Computed values

formula & system & theory & remark & result \\
\hline
a free-standing (001) film of 6 cation layers cut from polar orthorhombic (Pca21) Hf0.5Zr0.5O2 & polar axis c, Hf and Zr in alternate planes, 1×2 cell, with 2 × (OH⁻ added on the positive face and H⁺ added on the negative face), doped with 1 Zn for Hf and 1 O vacancy per 53 Å² cell, dopants in the middle layers & PBEsol on r²SCAN+rVV10 geometries & not checked against measurements; the doped film is only metastable; includes a rearrangement of a face & E_sol relative to wurtzite ZnO (taken up) and monoclinic HfO2 (given off) 1.122 eV per Zn \\
unsupported (-111) nanosheet comprising 6 cationic layers of m-ZrO2 (P21/c) & clean surfaces, 1 Zn substituting for Zr and 1 O vacancy per 44 Å² cell, dopants in the surface cation layer & one-shot HSE06 on r²SCAN+rVV10 orbitals and geometries & not checked against measurements & E_sol relative to wurtzite ZnO (taken up) and monoclinic ZrO2 (given off) 0.331 eV per Zn \\
a free-standing (101) film of 6 cation layers cut from anatase (I41/amd) TiO2 & 2×1 cell, bare, doped with 1 Zn for Ti and 1 O vacancy per 39 Å² cell, dopants in the middle layers & LDA on r²SCAN+rVV10 geometries & not checked against measurements & solution energy (taking up wurtzite ZnO and giving off rutile TiO2) 1.896 eV per Zn; magnitude of the doping-induced change in the vacuum-level step 0.06 eV \\